Calculated properties

Crystal	Symmetry	Case	Theory	Remark	Result
Ni3CoSi4	Pm, No. 6	Al_Ni defect (site 2 of 3), (100) biaxial strain ε∥ = +2% (ordered-cell indexing), 8.33% Al	PBEsol	-	a 5.105 Å; b-axis length 3.304 Å; lattice constant c 5.738 Å; average nearest-neighbor distance at the 10-coordinate dopant site 2.560 Å; relative change in mean atomic volume 1.271 %
PtCu	R-3m	(10-11) surface, 9.2 Å film	PBE	doubtful: it includes the strain energy of another functional's geometry	specific surface energy 1.92 J/m^2
CuO	P42/mmc	-	PBEsol	-	a 2.898 Å; lattice constant c 5.101 Å
ordered NaMgSb0.75P0.25	Cm, No. 8	neutral Va_Na defect (site 4 of 4), 48-atom simulation cell	r2SCAN+D4	doubtful	M_tot per cell 0.500 μ_B; maximum local spin moment 0.024 μ_B
B1 RbCl(001) slab	-	film 6.7 angstroms in thickness	r2SCAN	-	ionization potential (IP) 6.29 eV
ordered PbZr0.5Ti0.5O3	P4mm, No. 99	-	PBEsol	-	a 3.994 Å; lattice constant c 8.413 Å
TiC	-	(001) film, about 11 Å thick	PBE	-	work function 4.56 eV
Ag2GaSn	P-6m2	(11-20) surface, 6.5 Å film	r2SCAN	doubtful: it includes the strain energy of another functional's geometry	specific surface energy 0.30 J/m^2
CsCl-type SiRu(110) slab	Pm-3m, No. 221	film 4.1 angstroms in thickness	RPBE	doubtful: it includes the strain energy of another functional's geometry	specific surface energy 1.51 J/m^2
In8CuAu(010) slab	C222, No. 21	film 18.3 angstroms in thickness	PBE	-	work function 3.91 eV
Al2Ga	P-3m1, No. 164	B_Ga defect, 1 of 9 replaced	PBEsol	-	a 2.849 Å; lattice constant c 7.030 Å; average nearest-neighbor distance at the 12-coordinate dopant site 2.903 Å; relative change in mean atomic volume -1.052 %
BiIn	-	(100) surface slab, thickness ≈ 12 Å, Sb substituted for the outermost Bi	PBE	-	work function 4.15 eV